With PET-OMat-S (machine-learned potential), we obtain for In4P3As [Cm] a bulk modulus B_0 of 55 GPa.
With PET-OMat-S (machine-learned potential), we obtain for vacancy-ordered double perovskite Cs2TeCl6 a bulk modulus B_0 of 6 GPa.
Calculations on ordered ZnS0.75Te0.25 [P3m1, #156] with PBEsol+D3 yield a bulk modulus B_0 of 78 GPa.
With PBE, we obtain for rock-salt TaC [Fm-3m, #225] a bulk modulus B_0 of 329 GPa. Experimentally, it has a bulk modulus of 330 GPa (298 K, isothermal).
Calculations on HfTaNbC3 [P-3m1, #164] (P-3m1 ordered phase, 33% dissimilar pairs) with PET-OMat-S (machine-learned potential) yield a bulk modulus B_0 of 273 GPa.
Calculations on AlB2N2P [P3m1, #156] with r2SCAN yield a bulk modulus B_0 of 218 GPa.
Calculations on ZnAl7 [P4/mmm] with PBEsol yield a bulk modulus B_0 of 82 GPa.
Calculations on cubic perovskite BaMoO3 with PBE yield a bulk modulus B_0 of 177 GPa.